First-principles data

amorphous mixed oxide of indium, gallium and zinc in the atomic proportions 2:2:1, O atom (bonded to 1 In and 2 Zn; 3.23 Å from the defect) at interstitial H (charge -1; as a hydroxyl; nearest metals Zn at 2.4 Å, Zn at 2.5 Å, In at 2.8 Å, In at 2.9 Å and In at 2.9 Å) by DFT-r2SCAN (remark: such values missed their lab check; a learned potential made the glass; metals trap two of the electrons, and in HSE06 such forms are almost never as stable as charge +1; includes a lasting rearrangement of the glass) → ¹⁷O quadrupole coupling constant (C_Q) 4.91 MHz, η (EFG) 0.70
amorphous mixed oxide of indium, gallium and zinc in the atomic proportions 4:1:1, O atom (neighbours In at 2.17 Å (which has 6 O), In at 2.20 Å (6 O), In at 2.35 Å (6 O), In at 2.36 Å (5 O); 3.47 Å from the defect) at an O vacancy holding one H (charge -1; as H on metal; the missing O was bonded to 4 In; nearest metals In at 1.8 Å, In at 2.0 Å, In at 2.6 Å, In at 2.8 Å and In at 3.4 Å) by LAK on r²SCAN geometries (remark: such values missed their lab check; a learned potential made the glass; it may ionize in a larger cell; metals trap two of the electrons, and in HSE06 such forms are almost never as stable as charge +1) → ¹⁷O quadrupole coupling constant (C_Q) 2.05 MHz, η (EFG) 0.75
amorphous mixed oxide of indium, gallium and zinc in the atomic proportions 1:4:1, O atom (bonded to 3 Ga and 1 Zn at 1.88 to 2.03 Å), defect-free quenched configuration #1 by HSE06 on r²SCAN geometries (remark: such values missed their lab check; a learned potential made the glass) → ¹⁷O quadrupole coupling constant (C_Q) -2.62 MHz
InGaZnO₄ in the amorphous phase, O atom (bonded to 3 Ga; 3.77 Å from the defect) at an O vacancy (charge +2; the missing O was bonded to 2 In and 1 Zn; nearest metals In at 2.0 Å, In at 2.1 Å, Zn at 2.8 Å, Zn at 3.5 Å and Ga at 3.6 Å) by LAK on r²SCAN geometries (remark: such values missed their lab check; a learned potential made the glass; includes a lasting rearrangement of the glass) → ¹⁷O quadrupole coupling constant (C_Q) 5.45 MHz
In-Zn-O in the amorphous phase (In:Zn at. ratio 5:1), O atom (bonded to 1 In and 2 Zn; 3.09 Å from the defect) at an O vacancy holding one H (charge +1; as H on metal; the missing O was bonded to 1 In and 2 Zn; nearest metals In at 1.8 Å, Zn at 2.1 Å, Zn at 2.7 Å, In at 3.6 Å and In at 3.6 Å) by LAK on r²SCAN geometries (remark: such values missed their lab check; a learned potential made the glass) → ¹⁷O quadrupole coupling constant (C_Q) 3.15 MHz
amorphous In-Ga oxide (In:Ga = 1:2), O atom (bonded to 1 In and 2 Ga; 3.96 Å from the defect) at an O vacancy holding one H (charge -1; as H on metal; the missing O was bonded to 2 In and 1 Ga; nearest metals Ga at 1.5 Å, In at 2.0 Å, In at 2.4 Å, Ga at 3.0 Å and Ga at 3.4 Å) by DFT-r2SCAN (remark: such values missed their lab check; a learned potential made the glass; metals trap two of the electrons, and in HSE06 such forms are almost never as stable as charge +1) → ¹⁷O quadrupole coupling constant (C_Q) -5.34 MHz, η (EFG) 0.87
amorphous In-Ga-Zn oxide (In:Ga:Zn = 1:1:2), O atom (bonded to 1 In and 3 Zn at 1.98 to 2.10 Å), defect-free, quenched sample 2 by DFT-r2SCAN (remark: such values missed their lab check; a learned potential made the glass) → ¹⁷O quadrupole coupling constant (C_Q) 4.08 MHz, η (EFG) 0.80
amorphous In-Zn oxide (In:Zn = 1:3), O atom (neighbours Zn at 1.96 Å (which has 4 O), Zn at 2.08 Å (4 O), In at 2.12 Å (6 O), In at 2.37 Å (5 O); 2.51 Å from the defect) at interstitial H (charge -1; as H on metal; nearest metals Zn at 1.7 Å, In at 1.9 Å, Zn at 2.6 Å, Zn at 2.8 Å and Zn at 3.2 Å) by HSE06 on r²SCAN geometries (remark: such values missed their lab check; a learned potential made the glass; usually not the lowest form at this charge) → ¹⁷O quadrupole coupling constant (C_Q) 2.75 MHz, η (EFG) 0.86
In-Ga-O in the amorphous phase (In:Ga at. ratio 1:5), O atom (bonded to 3 Ga; 3.26 Å from the defect) at an O vacancy holding one H (charge +1; as H on metal; the missing O was bonded to 3 Ga; nearest metals Ga at 1.8 Å, Ga at 1.8 Å, Ga at 2.2 Å, Ga at 3.5 Å and Ga at 3.9 Å) by LAK on r²SCAN geometries (remark: such values missed their lab check; a learned potential made the glass) → ¹⁷O quadrupole coupling constant (C_Q) -4.31 MHz
amorphous mixed oxide of indium, gallium and zinc in the atomic proportions 1:1:4, O atom (bonded to 1 In and 3 Zn; 3.40 Å from the defect) at an O vacancy (charge 0; the missing O was bonded to 1 In, 1 Ga and 1 Zn; nearest metals Ga at 1.4 Å, In at 1.8 Å, Zn at 2.5 Å, In at 3.5 Å and In at 3.5 Å) by HSE06 on r²SCAN geometries (remark: such values missed their lab check; a learned potential made the glass) → ¹⁷O quadrupole coupling constant (C_Q) 3.16 MHz
amorphous mixed oxide of indium, gallium and zinc in the atomic proportions 2:1:1, O atom (bonded to 1 In, 1 Ga and 2 Zn; 2.97 Å from the defect) at an O vacancy holding two H (charge +2; as one H on metal and a hydroxyl; the missing O was bonded to 2 In and 2 Zn; nearest metals Zn at 1.9 Å, In at 2.2 Å, In at 2.2 Å, Zn at 2.6 Å and Zn at 3.5 Å) by LAK on r²SCAN geometries (remark: such values missed their lab check; a learned potential made the glass) → ¹⁷O quadrupole coupling constant (C_Q) 0.88 MHz
amorphous mixed oxide of indium, gallium and zinc in the atomic proportions 3:1:2, O atom (bonded to 1 In and 3 Zn; 3.01 Å from the defect) at an O vacancy holding one H (charge +1; as H on metal; the missing O was bonded to 3 In; nearest metals In at 2.0 Å, In at 2.3 Å, In at 2.5 Å, Zn at 3.6 Å and In at 3.7 Å) by LAK on r²SCAN geometries (remark: such values missed their lab check; a learned potential made the glass; the sign means little, as η is near 1) → ¹⁷O quadrupole coupling constant (C_Q) -1.73 MHz
amorphous mixed oxide of indium, gallium and zinc in the atomic proportions 1:2:1, O atom (bonded to 1 In, 2 Ga and 1 Zn; 3.57 Å from the defect) at an O vacancy (charge +2; the missing O was bonded to 3 Ga; nearest metals Ga at 2.0 Å, Ga at 2.1 Å, Ga at 2.2 Å, Zn at 2.7 Å and Zn at 3.1 Å) by HSE06 on r²SCAN geometries (remark: such values missed their lab check; a learned potential made the glass; the sign means little, as η is near 1) → ¹⁷O quadrupole coupling constant (C_Q) -1.70 MHz
amorphous In-Ga-Zn oxide (In:Ga:Zn = 10:1:1), O atom (bonded to 4 In at 2.07 to 2.41 Å), defect-free, quenched sample 4 by DFT-r2SCAN (remark: such values missed their lab check; a learned potential made the glass) → ¹⁷O quadrupole coupling constant (C_Q) -1.55 MHz, η (EFG) 0.85
In-Zn-O in the amorphous phase (In:Zn at. ratio 1:5), O atom (neighbours Zn at 1.97 Å (which has 3 O), Zn at 1.97 Å (4 O), Zn at 1.98 Å (4 O), In at 2.13 Å (5 O); 3.66 Å from the defect) at an O vacancy holding one H (charge +1; as H on metal; the missing O was bonded to 1 In and 3 Zn; nearest metals Zn at 1.9 Å, Zn at 2.0 Å, In at 2.4 Å, Zn at 2.8 Å and Zn at 3.1 Å) by DFT-r2SCAN (remark: such values missed their lab check; a learned potential made the glass) → ¹⁷O quadrupole coupling constant (C_Q) -2.96 MHz, η (EFG) 0.43
Ga-Zn-O in the amorphous phase (Ga:Zn at. ratio 1:1), O atom (bonded to 1 Ga and 3 Zn; 3.55 Å from the defect) at an O vacancy (charge 0; the missing O was bonded to 1 Ga and 3 Zn; nearest metals Zn at 1.5 Å, Ga at 1.7 Å, Zn at 1.8 Å, Zn at 2.5 Å and Ga at 3.3 Å) by LAK on r²SCAN geometries (remark: such values missed their lab check; a learned potential made the glass; the sign means little, as η is near 1) → ¹⁷O quadrupole coupling constant (C_Q) -1.77 MHz